Computed values

1. AgAuTe (20-1) [C2/m, monoclinic]: DFT-r2SCAN workfunction 4.72 eV
2. Sc2ZrAg (111) [Fm-3m, cubic]: DFT-r2SCAN workfunction 3.39 eV
3. GaSiSe [R-3m, rhombohedral]: r2SCAN+rVV10 magnetic moment 0.00 μB/atom
4. Co3Ga2Ge2 (01-15) [R-3m, rhombohedral], non-spin-polarized: r2SCAN+rVV10 E_surf 1.51 J m-2
5. Zr3SnO8 [I-42m]: G0W0 with spin-orbit coupling calculated E_g 5.78 eV
6. Cu3AsSe4 [I-42m, tetragonal]: r2SCAN+rVV10 magnetic moment 0.00 μB/atom
7. C15 ZrCo2 (211): DFT-r2SCAN E_surf 2.41 J m-2
8. Ca2Ge3O8 [C2/m, monoclinic]: DFT-r2SCAN elongation of the equilibrium crystal shape 1.31, equilibrium crystal shape (ECS) flatness 1.02, dominant facet family's share of the equilibrium crystal shape (ECS) area 37 %, average surface energy of the equilibrium crystal shape 0.95 J m-2, formation energy ΔE_f for a 5 nm crystallite -2.274 eV atom⁻¹, sphericity (Wulff construction) 0.92